Simulation summary

| Compound | experiment | Method | Remark | Result |
|---|---|---|---|---|
| Pt(111) on WO₃(001) | - | r2SCAN+rVV10 with HSE06 band edges | - | electron barrier 0.365 eV |
| Im-3m V(110) on P63/mmc MoSe2(0001) | - | r2SCAN+rVV10 with HSE06 band edges | this method failed a lab check: a barrier's change between two metals on one substrate | electron barrier 0.660 eV; hole barrier 0.742 eV |
| TmIn₃(100) contact to CaO(100) | - | r2SCAN+rVV10 with HSE06 band edges | this method failed a lab check: a barrier's change between two metals on one substrate; 4f levels left out | electron barrier 1.33 eV; hole barrier 3.99 eV |
| monolayer GaSe contacted by TiS₂ | - | r2SCAN+rVV10 with HSE06 band edges | this method failed a lab check: a barrier's change between two contacts, against spectra | electron barrier 2.39 eV; hole barrier 0.601 eV |
| SrPd₂(111) contact to SiC₂N₄(111) | - | r2SCAN+rVV10 with HSE06 band edges | this method failed a lab check: a barrier's change between two metals on one substrate | electron barrier 1.66 eV; hole barrier 3.90 eV |
| Cu(111) contact to TlErS₂(0001) | - | r2SCAN+rVV10 with HSE06 band edges | this method failed a lab check: a barrier's change between two metals on one substrate; 4f levels left out | electron barrier 1.16 eV; hole barrier 0.648 eV |
| TiAlN₂(001) [rock salt (100)] contact to cubic CdS(100) | - | r2SCAN+rVV10 with HSE06 band edges | this method failed a lab check: a barrier's change between two metals on one substrate | electron barrier -0.205 eV; hole barrier 2.31 eV |
| I4/mcm Ta2Si(211) on Pmn21 Cu2ZnSiS4(110) | - | r2SCAN+rVV10 with HSE06 band edges | this method failed a lab check: a barrier's change between two metals on one substrate | electron barrier 1.59 eV; hole barrier 1.11 eV |
| monolayer α-In₂Se₃ (tetrahedral In down) contacted by Pt(110) | - | r2SCAN+rVV10 with HSE06 band edges | the sheet didn't stay whole; this method failed a lab check: a barrier's change between two contacts, against spectra | electron barrier 0.114 eV; hole barrier 1.42 eV |
| MoSi₂–AlGaSb₂(001) interface | - | r2SCAN with HSE06 band edges | this method failed a lab check: a barrier's change between two contacts on one III–V crystal; this method failed a lab check: a barrier's change between two nitrides or other such compounds on Si or Ge | electron barrier 0.601 eV; hole barrier 0.247 eV |
| Pt(100) contact to SrMnO₃(100) | - | r2SCAN+rVV10 with HSE06 band edges | this method failed a lab check: a barrier's change between two metals on one substrate | electron barrier 0.381 eV; hole barrier 1.57 eV |
| NbP(101) contact to RuP₂(001) | - | r2SCAN+rVV10 with HSE06 band edges | this method failed a lab check: a barrier's change between two metals on one substrate | electron barrier 0.449 eV; hole barrier 0.597 eV |
| Fm-3m Co2FeAl(111) on P-3m1 CaO2H2(0001) | - | r2SCAN+rVV10 with HSE06 band edges | this method failed a lab check: a barrier's change between two metals on one substrate | electron barrier 2.19 eV; hole barrier 3.95 eV |
| NiAl(111) contact to Zn₃Mo₂O₉(001) | - | r2SCAN+rVV10 with HSE06 band edges | this method failed a lab check: a barrier's change between two metals on one substrate | electron barrier 1.18 eV; hole barrier 3.23 eV |
| GaN/amorphous BO₁.₀₉N₀.₂₇ interface | - | r2SCAN with hybrid band edges | a learned potential made the glass; this method failed a lab check: barrier for electrons | electron barrier 4.27 eV |
| MgAu(110) contact to InPS₄(100) | - | r2SCAN+rVV10 with HSE06 band edges | this method failed a lab check: a barrier's change between two metals on one substrate | electron barrier 1.67 eV; hole barrier 1.80 eV |
| W₂B(001) contact to Al₅C₃N(0001) | - | r2SCAN+rVV10 with HSE06 band edges | this method failed a lab check: a barrier's change between two metals on one substrate | electron barrier 0.541 eV; hole barrier 1.76 eV |
| Al–GaSb(001) interface | Al on GaSb: Schottky barrier for electrons 0.6 eV (300 K, n-type, highest reported value) | r2SCAN with HSE06 band edges | this method failed a lab check: a barrier's change between two contacts on one III–V crystal; this method failed a lab check: a barrier's change between two nitrides or other such compounds on Si or Ge | electron barrier 0.353 eV; hole barrier 0.184 eV |
| ThN(100) contact to BaS(100) | - | r2SCAN+rVV10 with HSE06 band edges | this method failed a lab check: a barrier's change between two metals on one substrate | electron barrier 0.106 eV; hole barrier 2.96 eV |
| FeRh(110) contact to NbFeSb(110) | - | r2SCAN+rVV10 with HSE06 band edges | this method failed a lab check: a barrier's change between two metals on one substrate | electron barrier 0.375 eV; hole barrier 0.881 eV |
| YbIn(110) contact to cubic ZrO₂(110) | - | r2SCAN+rVV10 with HSE06 band edges | this method failed a lab check: a barrier's change between two metals on one substrate | electron barrier 0.925 eV; hole barrier 4.07 eV |
| Pd(111) on corundum-structured Ga₂O₃(011̄2) | Pd on Ga2O3 (β): Schottky barrier for electrons 1.28 eV (single crystal, (010) face, 300 K, C-V) | r2SCAN+rVV10 with HSE06 band edges | - | electron barrier 1.84 eV |
| Ta(110) on anatase-structured TiO₂(001) | - | r2SCAN+rVV10 with HSE06 band edges | - | electron barrier 0.0742 eV |
| Ag(110) contact to Ca₃WO₆(101̄), lattice match 2 | - | r2SCAN+rVV10 with HSE06 band edges | this method failed a lab check: a barrier's change between two metals on one substrate | electron barrier 1.17 eV; hole barrier 3.45 eV |